- Sc$_{3}$B$_{5}$N$_{8}$ [Pmm2]: rev-vdW-DF2 volume 10 Å³ per atom
- MgGa$_{2}$GeN$_{4}$ [Pmm2], +1% (001) biaxial strain: DFT (PBEsol) lattice constant a 3.216 Å, lattice constant b 6.549 Å, lattice constant c 4.454 Å, density 5.176 g/cm³, mean distance to the nearest neighbour 1.890 Å, shortest distance from N to its first shell of neighbours 1.841 Å
- B1 LiCl, at 6 GPa: r2SCAN meta-GGA lattice constant a 4.883 Å, density 2.418 g/cm³, mean distance to the nearest neighbour 2.442 Å, shortest distance from Li to its first shell of neighbours 2.442 Å, longest distance from Li to its first shell of neighbours 2.442 Å, change in volume -11.78 % [lab value: LiCl (Fm-3m) at ambient pressure: density 2.07 g/cm³ (theoretical density); LiCl (cF8, Fm-3m) at ambient pressure: a = 5.13 Å]
- Sn$_{2}$Ge$_{2}$SSe$_{3}$, two-dimensional structure: LDA (VWN) computed band gap 0.8 eV
- TaNb$_{3}$N$_{4}$ [P-6m2]: DFT (PBEsol) volume 10 Å³ per atom
- PdNiSi$_{2}$ [P2$_{1}$/m]: DFT (PBE) lowest optical phonon at the zone centre (negative if imaginary) 121.0 cm⁻¹
- GeTiCSn [P3m1]: DFT (PBEsol) formation energy 0.5 eV per atom
- Li$_{2}$TaOsO$_{6}$ [R3]: DFT (PBE) volume 11 Å³ per atom